Simulation summary

When the (11-20) surface of Hf4C2AsTe (space group P-6m2) (5.1 Å film) is calculated with GGA-PBEsol, the workfunction is 3.97 eV.
When a film with its surfaces parallel to the (111) planes of Cu3 Sn1 (approximately 9 Å thick, with Pt on the outermost Sn sites) is calculated with r²SCAN, the workfunction is 4.94 eV.
When a film with its surfaces parallel to the (110) planes of Mg1 Ni2 Zr1 (approximately 9 Å thick) is calculated with vdW-DF-cx, the workfunction is 3.55 eV.
When Ag1 Bi2 Pt1(11-20) surface (space group P-3m1) (8.9 Å thick film) is calculated with r²SCAN, the workfunction is 4.36 eV.